Pb3Sn2S2Se3 (R-3m, no. 166), (10-10) in-plane biaxial strain of +2%; PET-MAD-S 1.6 (machine-learned potential); energy relative to the unstrained structure 5.027 meV/atom; average in-plane stress (σxx + σyy)/2 (tensile > 0) 1.426 GPa
TaSbO5 (P2/m, no. 10), (001) in-plane biaxial strain of +2.4%; PBEsol (remark: doubtful); energy relative to the unstrained structure 19.43 meV/atom
ordered W0.5Mo0.5O3 (Fm-3m, no. 225), +1% strain along [111], no Poisson relaxation; PBE; energy relative to the unstrained structure 1.331 meV/atom; uniaxial stress (+ tensile, − compressive) 3.053 GPa
In3P2As (I-4m2, no. 119), (100) in-plane biaxial strain of +1.6%; PBEsol; energy relative to the unstrained structure 5.014 meV/atom; average in-plane stress (σxx + σyy)/2 (tensile > 0) 1.858 GPa
HfPtSe2Te2, two-dimensional crystal, strained -0.75% along both in-plane axes; PET-OMAD-S (machine-learned potential); energy relative to the unstrained structure 0.949 meV/atom; average in-plane stress σ2D (+ tensile, − compressive) -0.528 N/m
CdZn2O3 (Imm2, no. 44), (001) in-plane biaxial strain of +2%; PET-MAD-S 1.6 (machine-learned potential); energy relative to the unstrained structure 1.924 meV/atom; average in-plane stress (σxx + σyy)/2 (tensile > 0) 1.120 GPa
ZrO2 (Pca21), -2% biaxial strain in the (001) plane; CHGNet 0.3.0 (machine-learned potential); energy relative to the unstrained structure 9.383 meV/atom; average in-plane stress (σxx + σyy)/2 (tensile > 0) -6.753 GPa
Cd7SSe2Te4 (Cm, no. 8), (001) in-plane biaxial strain of -0.8%; SevenNet-0 (machine-learned potential); energy relative to the unstrained structure 0.393 meV/atom; average in-plane stress (σxx + σyy)/2 (tensile > 0) -0.251 GPa
Ta2TiVC4 (P2/m), +2% biaxial strain in the (010) plane; PET-OMAD-S (machine-learned potential); energy relative to the unstrained structure 13.44 meV/atom; average in-plane stress (σxx + σyy)/2 (tensile > 0) 10.44 GPa
Cs2SnI6 (Fm-3m), -2% uniaxial strain along [001]; PBEsol; energy relative to the unstrained structure 0.379 meV/atom; uniaxial stress (+ tensile, − compressive) -0.156 GPa
ZrTi3O8 (P-4m2), +1.2% biaxial strain in the (001) plane; PET-MAD-S 1.6+D3(BJ) (machine-learned potential); energy relative to the unstrained structure 2.995 meV/atom; average in-plane stress (σxx + σyy)/2 (tensile > 0) 3.335 GPa
W2Mo (P-3m1, no. 164), (0001) in-plane biaxial strain of +3%; EAM (force field); energy relative to the unstrained structure 44.97 meV/atom; average in-plane stress (σxx + σyy)/2 (tensile > 0) 14.77 GPa
TiO2(B) (C2/m), -1.5% biaxial strain in the (001) plane; SevenNet-l3i5 (machine-learned potential); energy relative to the unstrained structure 5.554 meV/atom; average in-plane stress (σxx + σyy)/2 (tensile > 0) -4.898 GPa
Ruddlesden-Popper Sr2HfO4, under uniaxial strain of -2% in the [100] direction; PET-OMAD-S (machine-learned potential); energy relative to the unstrained structure 5.115 meV/atom; uniaxial stress (+ tensile, − compressive) -5.602 GPa
rock salt SnSb (Fm-3m, no. 225), +1% strain along [001], no Poisson relaxation; MACE-MPA-0 (machine-learned potential); energy relative to the unstrained structure 1.053 meV/atom; uniaxial stress (+ tensile, − compressive) 1.127 GPa
Nb2WMoSe8 (Imm2, no. 44), (010) in-plane biaxial strain of +3%; PBE+D3(BJ); energy relative to the unstrained structure 21.83 meV/atom; average in-plane stress (σxx + σyy)/2 (tensile > 0) 5.584 GPa